Computed values

crystal	space group	case	method	result
Al2SSe2	#9	-2% isotropic strain within the (010) plane	r2SCAN	maximum first-shell Se–neighbour separation r_max 2.432 Å; out-of-plane strain normal to (010) 1.193 %
antiperovskite AlTi3N	-	-	LDA (VWN)	calculated electronic band gap 0.00 eV
Cd4S2SeTe	#38	-	HSE06	average electron effective mass 0.13 m₀
Cd2GeTe4	#82	-	optB88-vdW	ΔEf -0.24 eV per atom